DFT results

[MACE-MPA-0 (machine-learned potential)] Ca3 Rh1 Sr1 in P-1, no. 2: formation energy = -0.23 eV atom⁻¹